Simulation summary

| compound | case | method | remark | result |
|---|---|---|---|---|
| gaseous Ni(vtms)(CO)3 | name: tricarbonyl(vinyltrimethylsilane)nickel | PBE0-D3(BJ)//ωB97X-D3(BJ) | not checked against measurements; the double hybrid and the other functionals disagree | ionization energy without geometry relaxation 7.62 eV; adiabatic ionization potential 7.24 eV; electron affinity (adiabatic, anion rearranged) 0.42 eV; VDE of the anion after isomerisation 1.34 eV |
| gaseous CuCl(thf) | name: chloro(tetrahydrofuran)copper | CCSD(T)//ωB97X-D3(BJ) | not checked against measurements; an electronic state is unsure | ionization energy without geometry relaxation 9.02 eV |
| gaseous W(O)Et4 | name: tetraethyloxotungsten | B2GP-PLYP-D3(BJ)//ωB97X-D3(BJ) | not checked against measurements | ionization energy without geometry relaxation 8.38 eV; adiabatic ionisation energy to the rearranged cation 7.02 eV; vertical electron affinity 0.46 eV; adiabatic electron affinity Eea 1.61 eV; anion VDE 1.95 eV |
| gaseous Cu(dmae)2 | name: bis(2-dimethylaminoethoxo)copper | PBE0-D3(BJ)//ωB97X-D3(BJ) | not checked against measurements | ionization energy without geometry relaxation 6.91 eV; adiabatic ionization potential 6.55 eV; electron affinity (adiabatic, anion rearranged) 0.78 eV |
| gaseous Mg(SiMe3)Cl | name: chloro(trimethylsilyl)magnesium | r²SCAN-D4//ωB97X-D3(BJ) | not checked against measurements | ionization energy without geometry relaxation 8.27 eV; adiabatic ionization potential 7.62 eV; adiabatic electron affinity Eea 0.76 eV; anion VDE 1.33 eV |
| gaseous CuF(hfac) | name: fluoro(hexafluoroacetylacetonato)copper | ωB97M-V//ωB97X-D3(BJ) | not checked against measurements | ionization energy without geometry relaxation 10.55 eV; adiabatic electron affinity Eea 3.12 eV |
| gaseous CuCp(C2H4) | name: (cyclopentadienyl)(ethylene)copper | CCSD(T)//ωB97X-D3(BJ) | not checked against measurements | ionization energy without geometry relaxation 7.61 eV; adiabatic ionization potential 7.47 eV |
| gaseous Hf(OMe)4(SMe2) | name: (dimethyl sulfide)tetramethoxohafnium | r²SCAN-D4//ωB97X-D3(BJ) | not checked against measurements | ionization energy without geometry relaxation 7.99 eV; adiabatic ionization potential 7.61 eV; adiabatic EA (anion relaxes to weakly associated fragments) 0.28 eV; anion vertical detachment energy (anion consists of loosely bound fragments) 3.50 eV |
| gaseous Nb(SiMe3)F4 | name: tetrafluoro(trimethylsilyl)niobium | r²SCAN-D4//ωB97X-D3(BJ) | not checked against measurements | ionization energy without geometry relaxation 8.88 eV; adiabatic ionisation energy to the rearranged cation 7.25 eV; vertical electron affinity 0.70 eV; adiabatic electron affinity Eea 1.56 eV; anion VDE 2.10 eV |
| gaseous Cu(nacnac)(PF3) | name: (N,N'-dimethyl-2,4-pentanediiminato)(trifluorophosphine)copper | PBE0-D3(BJ)//ωB97X-D3(BJ) | not checked against measurements | ionization energy without geometry relaxation 6.79 eV; adiabatic ionization potential 6.64 eV; adiabatic electron affinity Eea 0.12 eV; anion VDE 2.69 eV |
| gaseous NbF5(NMe3) | name: pentafluoro(trimethylamine)niobium | PBE0-D3(BJ)//ωB97X-D3(BJ) | not checked against measurements | ionization energy without geometry relaxation 10.93 eV; adiabatic ionization energy (cation is a weakly bound complex of fragments) 8.47 eV; vertical electron affinity 0.62 eV; adiabatic electron affinity Eea 1.31 eV; anion VDE 1.95 eV |
| gaseous Sb(SMe)3 | name: tris(methanethiolato)antimony | CCSD(T)//ωB97X-D3(BJ) | not checked against measurements | ionization energy without geometry relaxation 8.45 eV; adiabatic ionization potential 8.04 eV; adiabatic electron affinity Eea 0.79 eV; anion VDE 1.97 eV |